- Zr0.75Sc0.25B12 (Fm-3m, #225), random alloy: r²SCAN mean nearest-neighbor Zr–B bond distance 2.75 Å, mean nearest-neighbor Sc–B bond distance 2.75 Å
- ScS0.233P0.767 (Fm-3m, #225), random alloy: r²SCAN mean nearest-neighbor Sc–S bond distance 2.68 Å, mean nearest-neighbor Sc–P bond distance 2.64 Å
- Fe0.5Y0.5Pd3 (Pm-3m, #221), random alloy: r²SCAN mean nearest-neighbor Fe–Pd bond distance 2.77 Å, mean nearest-neighbor Y–Pd bond distance 2.87 Å
- YScO3 (Ia-3, #206), random alloy: r²SCAN mean nearest-neighbor Y–O bond distance 2.26 Å, mean nearest-neighbor Sc–O bond distance 2.15 Å
- Cr3Ge0.5Ir0.5 (Pm-3n), random alloy: r²SCAN mean nearest-neighbor Cr–Ge bond distance 2.66 Å, mean nearest-neighbor Cr–Ir bond distance 2.65 Å
- Ta0.25Hf0.75Al3 (I4/mmm, #139), random alloy: r²SCAN mean nearest-neighbor Ta–Al bond distance 2.85 Å, mean nearest-neighbor Hf–Al bond distance 2.88 Å
- W0.949Te0.051S2 (R3m, #160), random alloy: r2SCAN+rVV10 (remark: The semilocal gap was 0.05 eV narrower at other k-points than at the end members' valleys, so the gap is too wide by about that) mean nearest-neighbor W–S bond distance 2.41 Å, mean nearest-neighbor Te–S bond distance 2.63 Å
- Zr3Ge0.5As0.5 (P4_2/n, #86), random alloy: r²SCAN mean nearest-neighbor Zr–Ge bond distance 2.84 Å, mean nearest-neighbor Zr–As bond distance 2.84 Å
- Ca3Ge0.381Sn0.619O (Pm-3m, #221), random alloy: r²SCAN mean nearest-neighbor Ca–Ge bond distance 3.35 Å, mean nearest-neighbor Ca–Sn bond distance 3.39 Å
- ZnTi0.875Ge0.125O3 (R-3), random alloy: r²SCAN mean nearest-neighbor Ti–O bond distance 1.98 Å, mean nearest-neighbor Ge–O bond distance 1.92 Å
- Ca3GeO0.5N0.5 (Pm-3m, #221), random alloy: r²SCAN mean nearest-neighbor Ca–O bond distance 2.39 Å, mean nearest-neighbor Ca–N bond distance 2.36 Å
- Al1.875Co0.125O3 (R-3c), random alloy: r²SCAN mean nearest-neighbor Al–O bond distance 1.91 Å, mean nearest-neighbor Co–O bond distance 1.92 Å
- CuAl0.625Ga0.375S2 (I-42d, #122), random alloy: r²SCAN mean nearest-neighbor Al–S bond distance 2.27 Å, mean nearest-neighbor Ga–S bond distance 2.29 Å
- Fe1.5Ni0.5MnAl (I4/mmm), random alloy: r²SCAN average NN distance d(Fe–Fe) 2.70 Å, mean nearest-neighbor Fe–Ni bond distance 2.94 Å, mean nearest-neighbor Fe–Mn bond distance 2.58 Å, mean nearest-neighbor Fe–Al bond distance 2.58 Å, average NN distance d(Ni–Ni) 2.83 Å, mean nearest-neighbor Ni–Mn bond distance 2.52 Å
- GaTeSe (Se fraction 0.5) (P6_3/mmc, #194), random alloy: r2SCAN+rVV10 mean nearest-neighbor Ga–Te bond distance 2.65 Å, mean nearest-neighbor Ga–Se bond distance 2.48 Å
- Zn0.25Mn0.75V2O4 (I4_1/a, #88), random alloy: r2SCAN+U mean nearest-neighbor Zn–O bond distance 1.98 Å, mean nearest-neighbor Mn–O bond distance 2.03 Å
- Ga0.867Au0.133Sb (F-43m, #216), random alloy: r2SCAN+rVV10 (remark: Its Au was calculated without spin, though such an ion may have a moment. In our three tests the state with spin was the lower, so these values may be a wrong state's) mean nearest-neighbor Ga–Sb bond distance 2.64 Å, mean nearest-neighbor Au–Sb bond distance 2.65 Å
- V0.5Pd0.5F3 (C2/c, #15), random alloy: r2SCAN+U mean nearest-neighbor V–F bond distance 1.90 Å, mean nearest-neighbor Pd–F bond distance 2.10 Å
- Ca0.5Sr0.5V4O9 (P4/n, #85), random alloy: r2SCAN+U mean nearest-neighbor Ca–O bond distance 2.45 Å, mean nearest-neighbor Sr–O bond distance 2.56 Å
- Nb0.5Cr0.5 (Im-3m, #229), random alloy: r²SCAN average NN distance d(Nb–Nb) 2.77 Å, mean nearest-neighbor Nb–Cr bond distance 2.73 Å, average NN distance d(Cr–Cr) 2.68 Å
- SrNb0.75Ge0.25O3 (Pm-3m, #221), random alloy: r²SCAN mean nearest-neighbor Nb–O bond distance 2.02 Å, mean nearest-neighbor Ge–O bond distance 1.99 Å
- Y0.754Ho0.246N (Fm-3m, #225), random alloy: r²SCAN mean nearest-neighbor Y–N bond distance 2.44 Å, mean nearest-neighbor Ho–N bond distance 2.43 Å
- ZrFeSi0.5P0.5 (Pnma, #62), random alloy: r²SCAN mean nearest-neighbor Zr–Si bond distance 2.72 Å, mean nearest-neighbor Zr–P bond distance 2.69 Å, mean nearest-neighbor Fe–Si bond distance 2.45 Å, mean nearest-neighbor Fe–P bond distance 2.43 Å
- Pb0.5La0.5S (Fm-3m, #225), random alloy: r2SCAN+rVV10 mean nearest-neighbor Pb–S bond distance 3.08 Å, mean nearest-neighbor La–S bond distance 2.96 Å